## SnMoS4 (#187), under biaxial strain of +1.5% in the (0001) plane
LDA results
volume: 19.2 Å³/atom

## MnCo2 (#227)
PBEsol results
volume: 11.6 Å³/atom

## Os2GaP (#4)
PBE results
heat of formation: -0.10 eV per atom

## CrVSe2Te2 (#187), under biaxial strain of +1.5% in the (0001) plane
rev-vdW-DF2 results
volume: 22.1 Å³/atom

## CsNaGeAs2 (Ima2)
PET-OMat-S (machine-learned potential) results
heat of formation: -0.33 eV per atom

## hexagonal close-packed thulium, under biaxial strain of +3% in the (0001) plane
LDA results
total magnetic moment per atom: 1.12 μ_B/atom
experiment: unstrained Tm (P63/mmc): saturation moment per atom 7.14 μB (extrapolated to 0 K)

## ordered Ge0.5Si0.5AsCl (#5)
PBE+D3(BJ) results
d_min(Cl–first shell): 2.093 Å
distance from chlorine to the furthest atom in its first coordination sphere: 2.093 Å

## ordered W0.5Mo0.5SSe (#187), under biaxial strain of +1% in the (0001) plane
PBE+D3(BJ) results
minimum optical phonon frequency ω_min at the Γ point (imaginary modes negative): 31.19 cm⁻¹

## TaMoIn6 (#123)
PBE results
computed E_gap: 0.00 eV

## Pb4SSe2Te (Cm), +0.75% biaxial strain in the (100) plane
PBEsol results
strain energy Es: 0.667 meV per atom
⟨σ∥⟩ (tension positive): 0.510 GPa

## Zr4C3N (#221)
PBEsol results
mass density: 6.883 g/cm³
average nearest-neighbor distance: 2.322 Å
cell length a: 4.643 Å
average distance from the Zr site to its 6 nearest neighbors: 2.322 Å

## ZrSSe, 2D sheet, +2% equibiaxial in-plane strain
PBEsol results
remark: doubtful
ionization energy: 5.99 eV

## BePbSSe (#156)
PET-OMat-S (machine-learned potential) results
remark: doubtful: it includes the strain energy of another functional's geometry
heat of formation: -0.49 eV per atom

## GeSi7C8 (P3m1), +2% uniaxial strain along [0001]
rVV10 results
remark: doubtful: the result may have an error that comes from the set-up or the analysis
CBM effective mass: 0.37 mₑ

## BaAl2SnO6 (I-42m)
r2SCAN results
heat of formation: -2.62 eV per atom

## NbVC (#156)
MACE-MPA-0 (machine-learned potential) results
C44: 44.11 GPa
ν_VRH: 0.364
longitudinal wave speed cL in a polycrystal: 6.824 km s⁻¹
transverse wave speed cT in a polycrystalline solid: 3.156 km s⁻¹
Debye temperature (elastic): 455.0 K